Formula  Space group  System  Theory  Remark  Binding energy (of the most stable configuration found, positive if they attract) [eV]
Mo  No. 229  substitutional-interstitial Cl-N pair (Cl on the Mo site), 108-site supercell  PBEsol on rescaled r2SCAN geometries  not checked against measurements; the interaction reaches far, so further shells and periodic images may matter  1.208